First-principles data

## GdYCu2O2Te2 (P4mm)
DFT (r2SCAN) results
net moment: 0.00 μB/atom